Calculated properties

Task: estimate the r²SCAN+rVV10 result for Pm-3m TiRu(111) on P63mc CdS(0001)B, fit 4.
Answer: shortest interatomic distance across the interface 2.34 Å and interface dipole -1.27 eV

Q: What does r²SCAN+rVV10 give for fcc Pt(111) deposited on wurtzite-derived Zn2PN3(100)?
A: The shortest interatomic distance across the interface is 2.18 Å and the interface dipole is 1.64 eV.

Task: estimate the r²SCAN+rVV10 result for hexagonal Zr(0001) deposited on cubic Na2S(110), lattice match 4.
Answer: shortest interatomic distance across the interface 2.61 Å and interface dipole 2.36 eV

Q: What does r²SCAN+rVV10 give for P63/mmc TaS2(0001) on Cmc21 Sr2Nb2O7(010)?
A: The shortest interatomic distance across the interface is 3.02 Å and the interface dipole is -0.267 eV.